Relaxed structures from a DFT study of C on Sn's site in Zn2SnO4 (P4122)

They can include metastable forms and reference structures, such as a clean host or a free molecule. Learned potentials proposed many of the starting structures, and made any amorphous part.

A periodic cell (CO160Sn39Zn80, charge +2), relaxed in r2SCAN with forces of up to 0.12 eV/Å left:
280
Lattice="6.133 12.266 -8.6148 6.133 12.266 8.6148 12.266 -6.133 -8.6148" pbc="T T T"
O 18.419 7.717 -15.23
Zn 17.027 6.148 -15.076
O 16.84 3.226 -13.025
O 16.842 6.086 -13.008
O 16.847 9.332 -13.04
Sn 15.333 4.711 -12.945
O 13.832 6.082 -12.89
O 13.863 9.336 -12.86
Zn 18.408 10.895 -12.917
O 19.962 9.368 -12.822
Zn 16.852 7.696 -11.858
O 12.317 4.591 -10.851
O 15.194 4.578 -10.878
O 12.355 10.708 -10.851
O 15.209 10.689 -10.875
Zn 13.646 0.044 -10.797
Sn 13.694 3.095 -10.793
Zn 13.649 6.145 -10.783
Sn 13.728 9.195 -10.788
Sn 19.818 9.2 -10.76
O 18.448 10.704 -10.814
O 12.324 1.59 -10.741
O 15.193 1.605 -10.709
O 12.325 7.719 -10.726
O 15.207 7.712 -10.693
O 18.448 7.698 -10.711
Zn 19.756 12.27 -10.747
O 18.446 13.842 -10.709
O 21.328 13.85 -10.679
Zn 10.724 10.467 -9.874
Zn 10.698 4.58 -9.716
Zn 16.834 4.601 -9.706
Zn 16.839 10.712 -9.689
O 10.375 12.386 -8.926
O 8.127 12.432 -8.827
O 13.832 0.137 -8.702
O 13.836 2.985 -8.722
O 13.842 6.205 -8.677
O 7.739 9.076 -8.716
O 13.846 9.067 -8.711
O 13.811 12.302 -8.691
O 19.947 12.329 -8.655
Zn 12.257 13.568 -8.651
O 19.974 15.193 -8.698
Zn 12.323 -4.798 -8.578
O 10.706 0.08 -8.578
Zn 12.254 1.431 -8.636
Sn 15.326 1.511 -8.629
O 10.709 6.188 -8.564
O 16.834 6.203 -8.556
Sn 9.2 7.539 -8.623
Zn 12.278 7.5 -8.622
Zn 18.399 7.51 -8.612
Sn 15.341 7.578 -8.614
Sn 15.319 13.689 -8.614
Zn 18.382 13.653 -8.614
Sn 21.455 13.691 -8.609
O 10.683 2.942 -8.545
O 10.681 9.053 -8.544
O 16.823 9.07 -8.522
O 16.818 12.32 -8.546
O 16.799 15.189 -8.541
Zn 7.685 4.562 -7.551
Zn 19.941 10.699 -7.551
Zn 13.831 4.605 -7.524
Zn 7.739 10.577 -7.455
Zn 13.81 10.698 -7.532
Zn 19.949 16.837 -7.548
Zn 13.853 -1.338 -7.446
O 12.081 13.856 -6.722
O 9.384 -4.557 -6.564
O 9.343 1.587 -6.559
O 15.447 1.617 -6.551
O 9.345 7.736 -6.558
O 15.431 13.84 -6.552
Sn 10.863 -3.055 -6.487
Zn 10.89 0.022 -6.476
O 12.21 1.585 -6.525
Sn 10.833 3.083 -6.472
Zn 17.029 6.142 -6.455
Zn 10.9 6.15 -6.456
O 6.089 7.717 -6.529
O 12.217 7.731 -6.526
O 15.483 7.714 -6.533
O 18.344 7.703 -6.498
Sn 4.704 9.207 -6.475
Sn 10.845 9.226 -6.471
Sn 16.971 9.204 -6.455
O 6.09 10.726 -6.461
O 12.129 10.802 -6.481
O 18.321 13.835 -6.514
O 21.609 13.845 -6.54
Sn 10.6 15.309 -6.515
Sn 16.94 15.332 -6.475
Zn 17.019 18.393 -6.479
O 9.354 -1.58 -6.402
O 12.218 -1.545 -6.43
O 9.331 4.564 -6.382
O 12.209 4.583 -6.404
O 15.484 4.593 -6.357
O 9.345 10.708 -6.371
O 15.47 10.685 -6.376
O 18.358 10.687 -6.366
Zn 17.037 12.263 -6.446
Zn 10.719 12.351 -6.375
O 9.345 13.775 -6.405
O 15.438 16.815 -6.403
O 18.327 16.827 -6.425
O 21.619 16.835 -6.401
Zn 13.734 13.846 -5.469
Zn 7.708 1.558 -5.402
Zn 13.812 1.579 -5.368
Zn 7.701 7.683 -5.389
Zn 13.831 7.699 -5.386
Zn 7.732 13.835 -5.367
Zn 19.949 13.818 -5.394
Zn 19.973 19.954 -5.409
O 10.706 -0.057 -4.377
O 4.563 3.182 -4.388
O 10.684 3.209 -4.399
O 16.827 3.222 -4.387
O 4.569 6.07 -4.377
O 10.702 6.079 -4.367
O 10.698 9.35 -4.403
O 16.849 9.357 -4.368
O 10.678 15.494 -4.406
O 16.802 15.474 -4.41
Zn 12.234 16.967 -4.368
O 16.813 18.333 -4.389
O 10.715 18.354 -4.353
Zn 6.162 -1.392 -4.348
Sn 9.217 -1.438 -4.335
O 7.709 -0.057 -4.26
Sn 9.201 4.7 -4.312
Sn 15.348 4.728 -4.288
Zn 6.138 4.756 -4.314
Zn 12.273 4.761 -4.308
O 7.698 6.07 -4.257
O 16.889 6.088 -4.3
Sn 9.198 10.833 -4.274
Zn 6.133 10.891 -4.305
Zn 12.262 10.901 -4.322
Sn 15.322 10.865 -4.318
O 10.704 12.195 -4.3
O 13.809 12.234 -4.307
O 16.854 12.195 -4.343
O 19.946 12.175 -4.267
O 13.801 15.463 -4.266
Sn 15.308 16.958 -4.336
Zn 18.39 17.031 -4.332
O 13.793 18.314 -4.295
O 13.823 -0.033 -4.225
O 7.699 3.197 -4.212
O 13.854 3.229 -4.218
O 13.846 6.094 -4.245
O 7.715 9.337 -4.233
O 13.845 9.362 -4.236
Zn 18.399 10.842 -4.247
O 7.686 12.195 -4.241
O 19.981 15.478 -4.248
Sn 9.204 16.999 -4.248
Zn 4.716 1.528 -3.307
Zn 4.58 7.704 -3.251
Zn 16.849 19.931 -3.258
Zn 10.714 1.564 -3.244
Zn 10.72 7.698 -3.239
Zn 16.854 7.736 -3.223
Zn 16.834 13.838 -3.247
Zn 10.684 13.859 -3.232
Zn 10.705 19.961 -3.232
O 2.989 4.599 -2.299
O 15.206 10.704 -2.252
O 15.178 16.82 -2.267
Zn 7.568 -0.001 -2.18
Sn 13.696 3.067 -2.154
O 6.193 4.568 -2.195
O 9.062 4.559 -2.24
O 12.326 4.571 -2.209
O 15.191 4.564 -2.225
Zn 7.522 6.144 -2.157
Zn 13.641 6.134 -2.152
Sn 7.561 9.194 -2.157
Sn 13.713 9.21 -2.158
O 6.188 10.695 -2.211
O 9.056 10.676 -2.219
O 12.339 10.703 -2.21
Zn 13.631 12.281 -2.179
Sn 13.684 15.33 -2.178
O 9.05 16.829 -2.198
O 12.313 16.827 -2.223
Zn 13.623 18.38 -2.183
Sn 13.7 21.442 -2.173
O 9.053 1.569 -2.074
Sn 7.581 3.078 -2.144
O 6.188 7.695 -2.111
O 9.064 7.709 -2.082
O 12.345 7.706 -2.107
O 15.236 7.731 -2.077
O 18.548 10.662 -2.11
Zn 7.499 12.265 -2.149
O 9.046 13.849 -2.072
O 12.313 13.834 -2.112
O 15.183 13.847 -2.092
O 12.326 19.961 -2.099
O 15.201 19.971 -2.082
O 6.173 1.58 -2.026
Sn 1.598 3.114 -2.026
O 18.594 7.775 -1.933
O 3.061 1.32 -1.823
Zn 16.807 4.542 -1.062
Zn 10.709 4.575 -1.083
Zn 4.581 4.759 -1.141
Zn 10.717 10.706 -1.084
Zn 16.846 10.729 -1.081
Zn 10.718 16.836 -1.069
C 3.111 0.557 -0.733
O 7.681 2.913 -0.088
O 7.694 6.192 -0.055
O 13.872 6.196 -0.063
O 7.708 9.05 -0.087
O 13.882 9.058 -0.093
O 7.696 12.324 -0.053
O 13.834 12.327 -0.069
O 7.701 15.184 -0.076
O 13.838 15.193 -0.102
O 13.824 18.454 -0.065
O 2.295 3.239 -0.012
O 3.801 3.234 0.004
O 10.712 6.192 0.043
O 16.902 6.196 0.022
Zn 6.144 7.542 0.007
Zn 12.285 7.502 -0.009
Sn 9.205 7.558 -0.012
Sn 15.371 7.569 -0.016
O 10.7 12.323 0.044
Zn 12.267 13.638 -0.015
Sn 9.199 13.697 -0.008
Sn 15.327 13.707 -0.018
Zn 12.26 19.763 -0.011
O 4.557 6.274 0.055
O 4.553 9.108 0.081
O 10.696 9.053 0.069
O 16.883 9.062 0.061
O 10.692 15.184 0.079
O 10.694 18.454 0.064
O 10.691 21.312 0.079
Zn 7.638 4.566 1.07
Zn 7.687 10.7 1.056
Zn 13.831 10.709 1.055
O 5.941 4.481 2.08
O 6.056 7.702 2.101
O 9.341 7.709 2.06
O 12.221 7.692 2.084
Sn 4.685 9.208 2.15
Sn 10.844 9.187 2.131
Zn 10.896 12.252 2.122
O 9.347 13.832 2.068
O 12.213 13.819 2.101
Sn 10.845 15.319 2.14
Zn 10.903 18.408 2.148
Zn 4.736 6.138 2.156
O 6.073 10.7 2.193
O 9.342 10.679 2.218
O 12.214 10.692 2.192
O 9.33 16.789 2.225
O 12.204 16.829 2.206
O 3.16 4.66 2.315
Zn 7.687 7.673 3.207
Zn 7.706 13.833 3.206
O 10.697 9.329 4.209
Zn 6.134 10.815 4.248
O 10.705 12.186 4.247
Sn 9.205 10.808 4.271
O 7.706 12.2 4.332
Sn 9.2 16.962 4.266
O 7.694 9.335 4.371
O 7.797 15.374 4.516
O 9.049 10.658 6.332
Zn 7.299 12.264 6.262
O 6.185 10.681 6.439

A periodic cell (CO160Sn39Zn80, charge +1, atomic moments summing to 0.9 μB), relaxed in r2SCAN with forces of up to 0.14 eV/Å left:
280
Lattice="6.133 12.266 -8.6148 6.133 12.266 8.6148 12.266 -6.133 -8.6148" pbc="T T T"
Zn 17.036 6.139 -15.085
O 18.36 7.698 -15.12
O 16.842 3.208 -13.021
O 16.841 6.067 -12.989
O 16.812 9.333 -13
Sn 15.337 4.694 -12.938
O 13.837 6.066 -12.88
Zn 18.397 10.897 -12.915
O 13.848 9.329 -12.847
O 19.965 9.336 -12.835
Zn 16.851 7.685 -11.853
O 15.196 4.553 -10.868
Zn 13.632 0.019 -10.783
Sn 13.699 3.067 -10.782
O 12.325 4.571 -10.837
Zn 13.646 6.127 -10.778
Sn 13.72 9.183 -10.781
Sn 19.829 9.195 -10.77
O 12.343 10.689 -10.842
O 15.187 10.694 -10.848
O 18.455 10.697 -10.818
Zn 19.776 12.26 -10.768
O 12.317 1.577 -10.73
O 15.191 1.572 -10.708
O 12.322 7.702 -10.717
O 15.201 7.701 -10.687
O 18.455 7.693 -10.712
O 18.46 13.828 -10.711
O 21.33 13.833 -10.677
Sn 13.707 -3.015 -10.623
Zn 10.714 10.469 -9.857
Zn 10.704 4.568 -9.71
Zn 16.835 4.577 -9.701
Zn 16.841 10.707 -9.696
O 10.358 12.323 -8.894
O 8.102 12.337 -8.836
O 13.706 -3.136 -8.656
O 13.823 0.071 -8.694
O 13.846 2.933 -8.713
O 13.838 6.189 -8.676
O 7.729 9.062 -8.712
O 13.842 9.069 -8.704
O 19.954 12.315 -8.658
O 13.736 12.375 -8.67
Zn 12.193 13.78 -8.653
O 19.979 15.186 -8.695
Zn 12.367 -4.598 -8.552
O 10.699 0.064 -8.563
Zn 12.263 1.383 -8.623
Sn 15.329 1.429 -8.634
O 10.705 6.181 -8.563
O 16.834 6.19 -8.562
Sn 9.194 7.531 -8.619
Zn 12.276 7.493 -8.619
Zn 18.401 7.504 -8.613
Sn 15.336 7.564 -8.616
O 16.803 12.315 -8.553
Zn 18.388 13.636 -8.618
Sn 15.309 13.695 -8.61
Sn 21.456 13.686 -8.607
O 10.684 2.929 -8.542
O 10.68 9.038 -8.538
O 16.822 9.059 -8.532
O 16.822 15.176 -8.533
Zn 13.794 10.736 -7.552
Zn 13.784 -1.547 -7.547
Zn 7.683 4.556 -7.541
Zn 13.826 4.567 -7.546
Zn 7.744 10.639 -7.511
Zn 19.957 10.695 -7.534
Zn 19.957 16.833 -7.544
O 9.36 -4.568 -6.551
O 9.341 1.58 -6.551
O 15.462 1.572 -6.561
O 9.34 7.729 -6.555
O 12.143 13.781 -6.591
Sn 10.83 -3.058 -6.453
Zn 10.883 0.009 -6.46
O 12.209 1.571 -6.521
Sn 10.838 3.071 -6.473
Zn 10.902 6.138 -6.463
Zn 17.023 6.126 -6.463
O 6.079 7.689 -6.521
O 12.215 7.721 -6.526
O 15.475 7.701 -6.544
O 18.339 7.697 -6.506
Sn 4.714 9.195 -6.471
Sn 10.837 9.208 -6.468
Sn 16.959 9.197 -6.465
O 6.105 10.707 -6.457
O 12.124 10.786 -6.472
Zn 17.018 12.256 -6.459
O 15.448 13.837 -6.547
O 18.335 13.816 -6.512
O 21.611 13.834 -6.539
Sn 10.726 15.315 -6.546
Sn 16.961 15.319 -6.466
Zn 17.018 18.382 -6.471
O 9.324 -1.579 -6.373
O 12.186 -1.551 -6.378
O 9.341 4.559 -6.388
O 12.213 4.572 -6.413
O 15.474 4.555 -6.376
O 9.352 10.715 -6.378
O 15.45 10.681 -6.391
O 18.347 10.682 -6.383
Zn 10.757 12.326 -6.399
O 9.383 13.771 -6.425
O 12.174 16.793 -6.414
O 15.464 16.81 -6.39
O 18.34 16.819 -6.417
O 21.628 16.824 -6.398
Zn 7.703 1.551 -5.397
Zn 13.826 1.55 -5.391
Zn 7.696 7.68 -5.39
Zn 13.831 7.682 -5.39
Zn 7.726 13.818 -5.395
Zn 13.773 13.816 -5.429
Zn 19.958 13.795 -5.383
Zn 19.97 19.947 -5.4
O 10.691 -0.056 -4.356
O 4.565 3.155 -4.37
O 10.701 3.208 -4.401
O 16.822 3.184 -4.401
O 4.564 6.044 -4.353
O 10.718 6.078 -4.376
O 10.692 9.342 -4.403
O 16.814 9.337 -4.396
O 16.827 12.201 -4.371
O 10.681 15.467 -4.427
O 16.818 15.465 -4.401
O 10.694 18.327 -4.371
O 16.824 18.32 -4.374
Zn 6.147 -1.396 -4.332
Sn 9.197 -1.431 -4.309
Sn 9.217 4.703 -4.319
Zn 12.281 4.748 -4.31
Sn 15.345 4.693 -4.305
Zn 6.15 4.75 -4.311
O 7.715 6.072 -4.263
O 13.849 6.072 -4.254
O 16.868 6.053 -4.344
Sn 9.198 10.824 -4.28
Sn 15.321 10.84 -4.32
Zn 6.136 10.887 -4.31
Zn 12.261 10.891 -4.314
Zn 18.394 10.86 -4.293
O 10.697 12.192 -4.32
O 13.812 12.208 -4.277
Sn 15.319 16.946 -4.323
Sn 9.192 16.955 -4.315
Zn 12.244 16.97 -4.342
Zn 18.4 17.014 -4.32
O 13.812 18.312 -4.269
O 7.69 -0.06 -4.249
O 13.834 -0.056 -4.247
O 7.73 3.199 -4.231
O 13.857 3.201 -4.22
O 7.715 9.333 -4.232
O 13.825 9.345 -4.241
O 7.695 12.194 -4.25
O 19.975 12.163 -4.247
O 13.833 15.444 -4.242
O 19.987 15.46 -4.239
Zn 4.681 1.516 -3.255
Zn 10.719 1.564 -3.238
Zn 4.579 7.683 -3.244
Zn 10.721 7.689 -3.237
Zn 16.841 7.702 -3.248
Zn 10.7 13.848 -3.239
Zn 16.834 13.821 -3.242
Zn 10.697 19.929 -3.233
Zn 16.843 19.922 -3.247
O 15.188 10.688 -2.252
O 15.183 16.808 -2.251
Zn 7.534 -0.003 -2.152
Sn 7.605 3.079 -2.162
Sn 13.707 3.056 -2.151
O 2.977 4.5 -2.2
O 6.222 4.569 -2.23
O 9.093 4.559 -2.249
O 12.341 4.563 -2.208
O 15.206 4.55 -2.231
Zn 7.527 6.136 -2.161
Zn 13.658 6.127 -2.155
Sn 7.561 9.189 -2.153
Sn 13.702 9.196 -2.158
O 6.192 10.692 -2.209
O 9.056 10.673 -2.223
O 12.324 10.69 -2.21
O 18.449 10.72 -2.23
Zn 7.503 12.261 -2.151
Zn 13.633 12.259 -2.159
Sn 13.692 15.315 -2.167
O 9.058 16.816 -2.239
O 12.313 16.813 -2.224
Zn 13.628 18.371 -2.17
Sn 13.69 21.426 -2.172
O 6.221 1.568 -2.089
O 9.07 1.57 -2.069
O 6.194 7.69 -2.112
O 9.068 7.707 -2.081
O 12.338 7.688 -2.105
O 15.212 7.713 -2.081
O 18.47 7.73 -2.072
O 9.056 13.839 -2.072
O 12.316 13.821 -2.105
O 15.187 13.832 -2.079
O 12.318 19.939 -2.096
O 15.194 19.952 -2.075
O 3.044 1.276 -1.776
Zn 4.629 4.563 -1.052
Zn 10.729 4.562 -1.07
Zn 10.712 10.701 -1.076
Zn 16.836 10.725 -1.088
Zn 10.702 16.83 -1.082
Zn 16.824 4.581 -1.038
C 3.098 0.493 -0.716
O 7.732 2.948 -0.097
O 7.707 6.186 -0.06
O 13.885 6.186 -0.059
O 7.713 9.044 -0.087
O 13.855 9.044 -0.09
O 7.698 12.319 -0.054
O 13.83 12.319 -0.058
O 7.708 15.186 -0.081
O 13.836 15.185 -0.092
O 13.821 18.442 -0.058
O 4.571 6.203 0.048
O 10.719 6.186 0.048
O 16.956 6.248 0.032
Zn 6.138 7.502 -0.006
Zn 12.292 7.494 0
Sn 9.211 7.554 -0.011
Sn 15.379 7.571 -0.013
Zn 12.265 13.636 -0.003
Sn 9.199 13.693 -0.004
Sn 15.331 13.696 -0.007
Zn 12.256 19.751 -0.002
O 4.695 2.971 0.054
O 10.695 9.049 0.076
O 4.548 9.058 0.067
O 16.808 9.095 0.092
O 10.698 12.318 0.052
O 10.685 15.185 0.09
O 10.689 18.441 0.065
O 10.69 21.315 0.081
Zn 7.663 4.576 1.081
Zn 7.688 10.693 1.057
Zn 13.822 10.695 1.063
Zn 4.749 6.113 2.144
O 6.063 7.686 2.089
O 9.339 7.695 2.062
O 12.215 7.681 2.094
Sn 4.683 9.184 2.134
Sn 10.839 9.176 2.142
Zn 10.884 12.247 2.141
O 9.337 13.823 2.073
O 12.204 13.813 2.107
O 3.164 4.567 2.225
O 6.066 10.68 2.18
O 9.337 10.668 2.226
O 12.203 10.686 2.201
Sn 10.832 15.312 2.16
O 12.2 16.818 2.217
Zn 10.874 18.383 2.166
O 9.325 16.78 2.271
Zn 7.683 7.656 3.205
Zn 7.694 13.823 3.225
O 10.687 9.315 4.215
Zn 6.126 10.793 4.247
Sn 9.191 10.797 4.283
O 7.691 12.179 4.339
O 10.687 12.178 4.265
Sn 9.209 16.917 4.344
O 7.687 9.31 4.37
O 7.778 15.368 4.524
O 9.047 10.619 6.333
Zn 7.255 12.27 6.287
O 6.172 10.654 6.425

A periodic cell (CO160Sn39Zn80, charge +3, atomic moments summing to 0.9 μB), relaxed in r2SCAN with forces of up to 0.12 eV/Å left:
280
Lattice="6.133 12.266 -8.6148 6.133 12.266 8.6148 12.266 -6.133 -8.6148" pbc="T T T"
O 18.424 7.721 -15.259
Zn 17.028 6.144 -15.08
O 16.828 3.226 -13.015
O 16.844 6.09 -13.008
O 16.84 9.33 -13.026
Sn 15.332 4.72 -12.937
O 13.832 6.087 -12.879
Zn 18.4 10.888 -12.907
O 13.849 9.342 -12.844
O 19.968 9.344 -12.835
Zn 16.848 7.689 -11.848
O 15.198 4.573 -10.868
O 15.199 10.691 -10.858
Zn 13.647 0.062 -10.797
Sn 13.697 3.097 -10.783
O 12.321 4.589 -10.842
Zn 13.647 6.146 -10.776
Sn 13.72 9.197 -10.772
Sn 19.821 9.188 -10.764
O 12.331 10.709 -10.814
O 18.451 10.692 -10.818
Zn 19.761 12.259 -10.756
O 12.327 1.587 -10.729
O 15.198 1.599 -10.687
O 12.321 7.721 -10.717
O 15.202 7.713 -10.687
O 18.448 7.69 -10.71
O 18.456 13.828 -10.713
O 21.325 13.836 -10.685
Zn 10.694 10.452 -9.864
Zn 10.702 4.575 -9.713
Zn 16.832 4.591 -9.695
Zn 16.845 10.692 -9.684
O 13.842 0.096 -8.688
O 13.835 2.967 -8.708
O 13.841 6.2 -8.673
O 7.726 9.036 -8.714
O 13.845 9.069 -8.699
O 8.448 12.017 -8.682
O 13.808 12.331 -8.672
O 19.957 12.322 -8.663
O 19.98 15.185 -8.696
Zn 12.194 -4.683 -8.611
O 10.705 0.08 -8.56
Zn 12.255 1.418 -8.628
Sn 15.324 1.504 -8.606
O 10.714 6.181 -8.563
O 16.832 6.193 -8.553
Sn 9.203 7.524 -8.62
Zn 12.278 7.5 -8.615
Zn 18.397 7.507 -8.611
Sn 15.338 7.573 -8.61
O 9.798 11.994 -8.631
O 16.83 12.31 -8.559
Zn 18.401 13.641 -8.612
Zn 12.366 13.739 -8.587
Sn 15.351 13.688 -8.625
Sn 21.463 13.687 -8.616
O 10.689 2.936 -8.542
O 10.676 9.041 -8.528
O 16.825 9.057 -8.519
O 16.817 15.187 -8.537
Zn 7.692 4.559 -7.552
Zn 19.942 10.698 -7.558
Zn 13.836 4.603 -7.521
Zn 13.791 10.709 -7.526
Zn 19.948 16.83 -7.546
Zn 13.856 -1.321 -7.388
Zn 7.707 10.48 -7.381
O 9.378 -4.557 -6.558
O 9.347 1.582 -6.55
O 9.343 7.708 -6.552
O 12.127 13.794 -6.645
O 15.443 13.843 -6.562
Sn 10.849 -3.058 -6.466
Zn 10.877 0.02 -6.46
O 12.216 1.571 -6.524
O 15.47 1.585 -6.538
Sn 10.842 3.076 -6.471
Zn 10.901 6.137 -6.458
Zn 17.024 6.124 -6.463
O 6.085 7.72 -6.517
O 12.219 7.714 -6.522
O 15.483 7.701 -6.531
O 18.341 7.688 -6.498
Sn 4.685 9.199 -6.467
Sn 16.968 9.19 -6.452
O 12.1 10.79 -6.491
Zn 17.003 12.262 -6.472
O 18.318 13.827 -6.516
O 21.607 13.836 -6.542
Sn 16.951 15.334 -6.468
O 12.113 16.733 -6.481
Zn 17.025 18.397 -6.466
O 9.347 -1.584 -6.389
O 12.213 -1.558 -6.426
O 9.338 4.555 -6.386
O 12.216 4.575 -6.402
O 15.491 4.567 -6.356
Sn 10.839 9.193 -6.441
O 6.065 10.712 -6.43
O 15.46 10.671 -6.374
O 18.336 10.695 -6.402
Zn 10.657 12.294 -6.429
O 9.358 13.796 -6.444
Sn 10.71 15.252 -6.39
O 15.448 16.817 -6.391
O 18.333 16.827 -6.416
O 21.61 16.833 -6.394
O 9.314 10.627 -6.299
Zn 7.71 1.55 -5.402
Zn 13.82 1.579 -5.37
Zn 7.702 7.681 -5.381
Zn 13.832 7.684 -5.387
Zn 7.745 13.8 -5.376
Zn 13.783 13.82 -5.432
Zn 19.943 13.853 -5.407
Zn 19.968 19.957 -5.398
O 10.703 -0.065 -4.37
O 4.551 3.214 -4.399
O 10.696 3.2 -4.401
O 16.843 3.216 -4.364
O 4.578 6.079 -4.352
O 10.714 6.07 -4.365
O 10.716 9.328 -4.372
O 16.857 9.349 -4.361
O 16.813 12.219 -4.365
O 16.809 15.474 -4.402
O 10.703 18.332 -4.364
O 16.819 18.336 -4.38
Zn 6.152 -1.389 -4.329
Sn 9.207 -1.438 -4.318
O 13.827 -0.056 -4.259
Sn 9.218 4.693 -4.32
Sn 15.35 4.705 -4.29
Zn 6.163 4.762 -4.349
Zn 12.282 4.753 -4.307
O 7.718 6.066 -4.26
O 16.876 6.075 -4.314
Sn 15.317 10.843 -4.314
Zn 6.13 10.886 -4.293
Zn 12.254 10.904 -4.328
Zn 18.376 10.953 -4.348
O 10.69 12.187 -4.321
O 13.809 12.212 -4.29
O 19.951 12.213 -4.273
O 10.688 15.477 -4.34
O 13.815 15.458 -4.255
Sn 9.196 16.975 -4.258
Zn 12.251 16.988 -4.324
Sn 15.317 16.96 -4.324
Zn 18.393 17.032 -4.323
O 13.805 18.321 -4.278
O 7.7 -0.057 -4.245
O 7.71 3.191 -4.221
O 13.857 3.214 -4.216
O 13.855 6.081 -4.242
O 7.707 9.318 -4.204
O 13.841 9.345 -4.236
Sn 9.204 10.803 -4.238
O 7.692 12.179 -4.237
O 19.982 15.483 -4.237
Zn 4.785 1.576 -3.333
Zn 16.852 19.938 -3.255
Zn 10.725 1.56 -3.245
Zn 4.581 7.728 -3.247
Zn 10.72 7.676 -3.221
Zn 16.828 7.693 -3.241
Zn 10.693 13.805 -3.202
Zn 16.83 13.844 -3.238
Zn 10.696 19.946 -3.233
O 2.906 4.613 -2.291
O 6.224 4.566 -2.252
O 15.181 16.816 -2.256
Zn 7.554 -0.009 -2.153
Sn 7.609 3.072 -2.162
O 9.08 4.555 -2.244
O 12.333 4.562 -2.209
O 15.201 4.556 -2.225
Zn 7.568 6.145 -2.167
Zn 13.643 6.123 -2.153
Sn 13.695 9.2 -2.162
Sn 19.781 9.281 -2.241
O 6.182 10.684 -2.201
O 9.052 10.664 -2.19
O 12.329 10.697 -2.208
O 15.183 10.697 -2.249
O 18.434 10.725 -2.176
Zn 13.633 12.264 -2.163
Sn 13.689 15.322 -2.171
O 9.045 16.823 -2.207
O 12.317 16.822 -2.214
Zn 13.628 18.373 -2.167
Sn 13.692 21.424 -2.18
O 9.068 1.567 -2.075
Sn 13.701 3.059 -2.15
O 6.183 7.67 -2.091
O 9.063 7.7 -2.064
O 12.344 7.689 -2.094
O 15.234 7.73 -2.068
Sn 7.551 9.183 -2.137
Zn 7.495 12.255 -2.142
O 9.044 13.832 -2.068
O 12.323 13.821 -2.102
O 15.188 13.841 -2.08
O 12.318 19.95 -2.106
O 15.205 19.978 -2.08
O 6.202 1.564 -2.01
O 18.651 7.657 -1.937
O 3.204 1.929 -1.76
Zn 4.616 4.965 -1.347
Zn 16.829 4.55 -1.069
Zn 10.729 4.572 -1.071
Zn 10.726 10.699 -1.065
Zn 16.779 10.751 -1.061
Zn 10.71 16.836 -1.078
C 3.265 2.546 -0.61
O 2.125 3.015 -0.169
O 7.711 2.938 -0.094
O 7.69 6.187 -0.052
O 13.85 6.186 -0.059
O 7.703 9.043 -0.069
O 13.87 9.06 -0.09
O 13.839 12.324 -0.056
O 7.703 15.18 -0.076
O 13.836 15.19 -0.095
O 13.825 18.443 -0.067
O 4.379 2.817 -0.047
O 16.878 6.205 0.028
Zn 6.146 7.538 0.02
Zn 12.272 7.501 -0.004
Sn 9.204 7.556 0.008
Sn 15.333 7.561 -0.004
O 7.693 12.321 -0.046
Zn 12.27 13.637 -0.008
Sn 9.198 13.69 -0.006
Sn 15.327 13.711 -0.008
Zn 12.264 19.763 -0.006
O 4.542 6.232 0.053
O 10.706 6.187 0.056
O 10.695 9.05 0.083
O 4.565 9.087 0.103
O 16.858 9.072 0.063
O 10.704 12.324 0.051
O 10.687 15.184 0.075
O 10.703 18.454 0.055
O 10.692 21.315 0.081
Zn 7.658 4.581 1.087
Zn 7.68 10.7 1.063
Zn 13.823 10.708 1.064
O 6.062 7.678 2.107
O 9.342 7.714 2.075
O 12.221 7.699 2.091
Sn 10.844 9.193 2.144
Zn 10.903 12.264 2.132
O 9.349 13.835 2.07
O 12.21 13.832 2.111
Sn 10.839 15.33 2.131
Zn 10.908 18.412 2.139
Zn 4.751 6.111 2.159
Sn 4.712 9.2 2.179
O 6.093 10.703 2.24
O 9.343 10.697 2.22
O 12.211 10.7 2.204
O 9.338 16.814 2.212
O 12.205 16.836 2.199
O 3.203 4.561 2.268
Zn 7.694 7.679 3.219
Zn 7.704 13.794 3.192
O 10.694 9.346 4.218
Sn 9.2 16.997 4.245
Sn 9.203 10.829 4.263
Zn 6.153 10.893 4.33
O 10.708 12.211 4.273
O 7.694 9.351 4.372
O 7.748 12.257 4.449
O 7.74 15.443 4.379
O 9.056 10.662 6.32
O 6.246 10.721 6.486
Zn 7.6 12.19 6.504
